r²SCAN gives triclinic Hf₄ZrSc₃Al₁₂ (P1) a Sc–neighbour distance averaged over the 13 closest atoms of 3.105 Å.